DFT results

Q: What does HSE06 ΔSCF on r2SCAN+rVV10 geometries give for an N atom (in C6H16HfN2; bonded to 2 C and Hf; one of 2 alike) of the adsorbed product of the step O-H* + O-Hf(NEtMe)3* → (O)2Hf(NEtMe)2* + HNEtMe (earlier: Hf(NEtMe)4 binds at O-H and loses NEtMe as HNEtMe) on amorphous HfO2 with 6.7 OH per nm² (coverage 0.84 per nm²) (remark: not checked against measurements; one small patch, and a learned potential made the glass; the product may have lower forms)?
A: The N 1s binding energy shift vs. N bound to 2 C and Hf in gaseous TEMAH is -0.96 eV.

Q: What does PBEsol ΔSCF on r2SCAN+rVV10 geometries give for an N atom (in C9H24HfN3; bonded to 2 C and Hf, and to Mo of the surface) of reacted Hf(NEtMe)4 (split into C9H24HfN3 (on Mo and O) and C3H8N (on Mo)) on O-covered Mo(110) (0.50 ML, threefold sites, 2×1) (coverage 0.55 per nm²) (remark: not checked against measurements; other products may be lower)?
A: The core-level N 1s binding-energy shift (relative to N bonded to 2 C and Hf in gaseous Hf(NEtMe)4, after adding the adsorbate-free surface's work function) is 0.48 eV.

Task: estimate the r2SCAN ΔSCF result for the Al–Li complex (Al_Ga–Li_i) in gallium nitride (charge +1, atom: N with 1 Al at 1.92 Å, 1 Li at 1.97 Å and 3 Ga at 2.00 to 2.02 Å, 1.9 Å from the defect) (remark: such values missed their lab check).
Answer: N 1s core-level shift (CLS) referenced to the ideal bulk crystal 0.52 eV, initial-state N 1s binding-energy shift with respect to the pristine crystal 0.46 eV and core-hole screening component of the nitrogen 1s XPS chemical shift vs. the defect-free crystal 0.06 eV

Q: What does PBEsol ΔSCF on r2SCAN+rVV10 geometries give for an N atom (in a molecule with no bond to the surface; bonded to 2 H and N; accepting an H bond from O) of intact adsorbed MeNHNH2 on α-cristobalite SiO2(101) surface with 4.9 single silanol groups per nm² (coverage 0.61 per nm²) (remark: not checked against measurements)?
A: The core-level N 1s binding-energy shift (relative to N bonded to 2 H and N in gaseous MeNHNH2) is 0.74 eV.

Task: estimate the r2SCAN ΔSCF on r2SCAN+rVV10 geometries result for an N atom (bonded to 2 C and Zr; accepting an H bond from O) of intact adsorbed ZrCp(NMe2)3 on a-Al2O3 functionalized with OH at 7.2 groups/nm² (coverage 0.45 per nm²) (remark: not checked against measurements; one small patch, and a learned potential made the glass; the surface is metastable, as it has a lower form; at best metastable, as a reacted form is lower; a bond of the surface opens).
Answer: ΔEB(N 1s) referenced to the mean of 3 N atoms bonded to 2 C and Zr in gas-phase CpZr(NMe2)3 0.25 eV, initial-state part of the N 1s shift (relative to N bonded to 2 C and Zr in gaseous ZrCp(NMe2)3, a mean over 3 such atoms) 0.98 eV and final-state (screening) part of the N 1s shift (relative to N bonded to 2 C and Zr in gaseous ZrCp(NMe2)3, a mean over 3 such atoms) -0.73 eV

Task: estimate the PBEsol ΔSCF on r2SCAN+rVV10 geometries result for an N atom (bonded to 2 C and Si, and to Si of the surface; N-C 1.51 to 1.52 Å, N-Si 1.93 Å, N-surface Si 1.86 Å) of intact adsorbed SiH2(NEt2)2 on bare β-Si3N4(0001) (coverage 0.67 per nm²) (remark: not checked against measurements; the surface is metastable, as it has a lower form; partly dissociated, with a bond stretched by over 18%; at best metastable, as a reacted form is lower).
Answer: N 1s chemical shift of binding energy relative to N bonded to 2 C and Si in free-molecule SiH2(NEt2)2 1.56 eV

Task: estimate the HSE06 ΔSCF on r2SCAN geometries result for the C–H complex (C_B–H_i) in h-boron nitride (at the measured lattice, charge 0, atom: N with 2 B at 1.44 Å and 1 C at 1.48 Å, 1.5 Å from the defect) (remark: such values missed their lab check).
Answer: N 1s core-level shift (CLS) referenced to the ideal bulk crystal 0.42 eV

Q: What does HSE06 ΔSCF on r2SCAN+rVV10 geometries give for an N atom (in C8H19N2Ta; bonded to C and Ta) of the adsorbed product of the step O-H* + O-Ta(NtBu)(NEt2)2* → (O)2Ta(NtBu)(NEt2)* + HNEt2 (earlier: Ta(NtBu)(NEt2)3 binds at O-H and loses NEt2 as HNEt2) on a-InGaZnO4 functionalized with OH at 6.9 groups/nm² (coverage 0.86 per nm²) (remark: not checked against measurements; one small patch, and a learned potential made the glass; the surface is metastable, as it has a lower form; the product may have lower forms)?
A: The core-level N 1s binding-energy shift (relative to N bonded to C and Ta in gaseous Ta(NtBu)(NEt2)3) is -0.73 eV.

Task: estimate the PBEsol ΔSCF on r2SCAN+rVV10 geometries result for an N atom (bonded to 2 C and Ge; N-C 1.44 to 1.45 Å, N-Ge 1.82 Å; one of 2 alike) of intact adsorbed Ge(NMe2)4 on adsorbate-free Cu (111) facet (coverage 1.14 per nm²) (remark: not checked against measurements; the hole is probably overscreened in this small cell).
Answer: core-level N 1s binding-energy shift (relative to N bonded to 2 C and Ge in gaseous Ge(NMe2)4, after adding the adsorbate-free surface's work function) 0.57 eV

Q: What does PBEsol ΔSCF on r2SCAN+rVV10 geometries give for an N atom (in a molecule with no bond to the surface; bonded to H, C and N) of intact adsorbed benzotriazole on Ru(0001) with 1 ML of H in fcc sites (coverage 0.99 per nm²) (remark: not checked against measurements; a charge-transfer final state, so the main line may lie higher)?
A: The core-level N 1s binding-energy shift (relative to N bonded to H, C and N in gaseous benzotriazole, after adding the adsorbate-free surface's work function) is -1.28 eV.

Task: estimate the PBEsol ΔSCF on r2SCAN+rVV10 geometries result for an N atom (in C4H13N2Si; bonded to 2 C and Si) of the adsorbed product of the step O-H* + SiH(NMe2)3 → O-SiH(NMe2)2* + HNMe2 on ZnO(10-10) (wurtzite), hydroxylated, with 3.0 terminal OH/nm², 3.0 bridging OH/nm² and 3.0 H2O/nm² (coverage 0.75 per nm²) (remark: not checked against measurements; the product may have lower forms).
Answer: ΔBE(N 1s) vs. N bonded to 2 C and Si in SiH(NMe2)3(g) -0.60 eV

Q: What does PBEsol ΔSCF on HSE06 geometries give for an N atom (bonded to 1 Al at 1.89 Å and 3 Ga at 1.95 to 1.96 Å; 3.2 Å from the defect's centre; 1.0 Å into the Al0.25Ga0.75N from the interface at the Ga face (0001) of GaN) at an N vacancy (charge 0; spin moment 1 μB; 1.6 Å into the GaN from the interface at the Ga face (0001) of GaN) in a stack of pseudomorphic Al0.25Ga0.75N/GaN(0001) (remark: atoms' shifts narrowly missed their lab check; one small model of the interface; the alloy is an ordered stand-in; the mean of any spin-split line)?
A: The change in the same atom's N 1s binding energy on introducing the defect is -0.19 eV.

Q: What does HSE06 ΔSCF on r2SCAN+rVV10 geometries give for an N atom (bonded to 2 C and Al; one of 2 alike) of intact adsorbed Al(NMe2)3 on Si(100)-(2×1), with one OH and one H on each dimer, and every OH on the same side of the row (coverage 0.85 per nm²) (remark: not checked against measurements; the surface is metastable, as it has a lower form; at best metastable, as a reacted form is lower)?
A: The ΔEB(N 1s) relative to N bonded to 2 C and Al in Al(NMe2)3(g) is -1.76 eV.

Q: What does PBEsol ΔSCF on r2SCAN+rVV10 geometries give for an N atom (in C8H20N2OTa; bonded to 2 C and Ta) of the adsorbed product of the step O-Ta(NtBu)(NEt2)2* + H2O → O-Ta(NtBu)(NEt2)(OH)* + HNEt2 (earlier: Ta(NtBu)(NEt2)3 binds at O-H and loses NEt2 as HNEt2) on (0001) face of hexagonal-phase La2O3 after hydroxylation, with OH at an areal density of 10.0 nm⁻² (coverage 0.83 per nm²) (remark: not checked against measurements; one of several forms of this termination; the surface is metastable, as it has a lower form; the product may have lower forms; a little less sure, as it converged slowly)?
A: The N 1s CLS vs. N bonded to 2 C and Ta in the free Ta(NtBu)(NEt2)3 molecule is -1.46 eV.